In2GaBi (P4/mmm) by r²SCAN+rVV10 → Ga quadrupolar coupling constant CQ (absolute value) 1.69 MHz, highest Ga NQR frequency 0.843 MHz, electric field gradient Vzz at Bi -23.6 ×10²¹ V/m², electric field gradient asymmetry η at the bismuth nucleus 0.00, Bi quadrupolar coupling constant CQ (absolute value) 241 MHz, highest Bi NQR frequency 40.2 MHz
Sr2La2CuMnO8 (C2/m) by r²SCAN+U → electric field gradient Vzz at Cu -15.5 ×10²¹ V/m², electric field gradient asymmetry η at the copper nucleus 0.26, Cu quadrupolar coupling constant CQ (absolute value) 82.5 MHz, highest Cu NQR frequency 41.7 MHz, electric field gradient Vzz at Mn -3.06 ×10²¹ V/m², electric field gradient asymmetry η at the manganese nucleus 0.49
Y3Au (Pnma) by r2SCAN meta-GGA → worst-axis ρ0λ 58.2 ×10⁻¹⁶ Ω m², spin polarization of the current -4 %
La2RuZn2 (C2/m) by r2SCAN meta-GGA → mean La Bader volume 25.1 Å3, mean Ru Bader volume 25.0 Å3, mean Zn Bader volume 23.1 Å3
C10H8BrN3O2 (P-1) by r²SCAN+rVV10 → mean C Bader volume 9.9 Å3, mean H Bader volume 6.5 Å3, mean O Bader volume 16.6 Å3, mean N Bader volume 10.7 Å3, mean Br Bader volume 29.2 Å3
BaCuF6 (P-1) by r²SCAN+SOC → magnetocrystalline anisotropy coefficient 0.16 MJ/m³, MAE 0.11 meV per magnetic atom
TaNb4W4 (I4/mmm) by r2SCAN meta-GGA → Ta 5d PDOS at EF (states/eV/Ta atom) 0.52, Nb 4d PDOS at EF (states/eV/Nb atom) 0.67, W 5d PDOS at EF (states/eV/W atom) 0.53
AuSiTe (Pnma) by r²SCAN+rVV10 → L* (CIELAB colour) 68, CIELAB a* (+ red, − green) 4, color parameter b* 2, CIE 1976 a,b chroma 5
Y3As2Se (Immm) by r2SCAN meta-GGA → imaginary part of the interband dielectric function at 0.5 eV 1.8, imaginary part of the interband dielectric function at 0.75 eV 0.71, imaginary part of the interband dielectric function at 1 eV 0.33, imaginary part of the interband dielectric function at 1.25 eV 0.20, imaginary part of the interband dielectric function at 1.5 eV 0.17, imaginary part of the interband dielectric function at 2 eV 3.4
Sn4SbTe7 (P-3m1) by r²SCAN+rVV10 → absorptive part ε2 of the interband dielectric function averaged from 800 to 2500 nm 18
NbMnGa2 (P4/mmm) by r2SCAN meta-GGA → shear modulus of elasticity 72.7 GPa, Young's modulus 184 GPa, negative ratio of transverse to axial strain 0.27, mass density 7.76 g/cm^3, modulus of hydrostatic compression 132 GPa, universal anisotropy factor AU 0.53
Ca2MgPt4Ge3 (P-4m2) by r2SCAN meta-GGA → electronic DOS at the Fermi energy 0.56 per eV per atom
Sr3TiTa2O9 (C2/m) by r²SCAN+U → per-atom electron population of the occupied Ti(3d) states 2.3, occupied Ti 3d band center relative to the Fermi level -4.06 eV, per-atom electron population of the occupied Ta(5d) states 2.6, occupied Ta 5d band center relative to the Fermi level -7.13 eV, per-atom electron population of the occupied O(2p) states 5.1, occupied O 2p band center relative to the Fermi level -6.28 eV
ZrPt5Cu2 (I4/mmm) by r2SCAN meta-GGA → distance between the nearest platinum and copper atoms 2.62 Å, nearest-neighbour spacing d(Pt–Pt) 2.82 Å, distance between the nearest zirconium and platinum atoms 2.82 Å
Mg3WIr4 (P4/mmm) by r2SCAN meta-GGA → electronic DOS at the Fermi energy 0.16 per eV per atom
La2Pd5Sn (I4mm) by r2SCAN meta-GGA → DOS at the Fermi level (SOC included) 0.12 per eV per atom